{"compound": "isolated slab with 8 metal-atom layers built from bulk ferroelectric Pca21 ZrO2 in the (011) orientation", "system": "polarization along c, H2O adsorbed on both sides, 3 per side per 38 Å² surface cell", "method": "r2SCAN+rVV10", "remark": "not checked against measurements; includes the effect of the field from its faces' net charge", "excess normal force per unit width per face along the 5.27 Å cell edge (positive in tension) [N/m]": -1.24, "half the slab's total excess 2D stress perpendicular to the 5.27 Å lattice vector (tensile positive) [N/m]": -1.86, "magnitude of the excess stress σ_xy per face (x along the 5.27 Å cell edge) [N/m]": 0.05}